Calculated properties

rSCAN run on Y2TiAl9 (space group P-3m1) (remark: doubtful: it includes the strain energy of another functional's geometry) finished: formation energy = -0.43 eV per atom
revTPSS run on La2RuRhGe2 (space group P-4m2) finished: formation energy = -0.85 eV per atom